DFT results

Calculations on the (10-16)[1-210] symmetric tilt grain boundary in hcp Ti with r2SCAN (remark: not checked against measurements) yield a perfect-crystal cleavage energy for the planes of the boundary of 4.27 J/m2.
Calculations on CoSi (P213, no. 198) (B20 structure, tension along [100], transverse stresses relaxed) with r2SCAN yield a separation of the cobalt–silicon neighbours most extended by the load at 12.5% applied tensile strain of 2.786 Å, a separation of the cobalt–silicon neighbours most extended by the load at 15% applied tensile strain of 2.889 Å, a separation of the cobalt–silicon neighbours most extended by the load at 17.5% applied tensile strain of 2.991 Å, a separation of the cobalt–silicon neighbours most extended by the load at 20% applied tensile strain of 3.083 Å, a separation of the cobalt–silicon neighbours most extended by the load at 22.5% applied tensile strain of 3.172 Å and a separation of the cobalt–silicon neighbours most extended by the load at 25% applied tensile strain of 3.262 Å.
Calculations on a suspended (100)-oriented film, 0.67 nm in thickness, of TaC (Fm-3m, no. 225) (number of atomic layers: 3, T: 300 K, transport axis: [011]) with PBEsol + non-self-consistent spin-orbit coupling on rescaled r2SCAN geometries (remark: not checked against measurements) yield a ballistic electrical conductance per unit transverse length of 8.41 G₀/nm, a ballistic conductance per unit cross-sectional area of 0.978 ×10¹⁵ S/m², a Sharvin conductance per unit area relative to the bulk value of 0.906 and a CRTA conductivity divided by the bulk value at identical τ of 0.712.
With r2SCAN ΔSCF on HSE06 geometries, we obtain for an added As atom (bonded to 3 O at 1.75 to 1.83 Å; 4.7 Å into the amorphous SiO2 from the interface at the Si face (0001) of 4H-SiC) at a Si dangling bond (backed by three O) with As in place of the Si (charge 0; 4.7 Å into the amorphous SiO2 from the interface at the Si face (0001) of 4H-SiC) in a stack of SiO2 on the polar faces of 4H-SiC (remark: atoms' shifts narrowly missed their lab check; one small model of the interface) a difference of the As 3d binding energy from that of gaseous AsH3 (the solid's counted from the valence band maximum of 4H-SiC, and the gas's from the vacuum level) of -5.56 eV.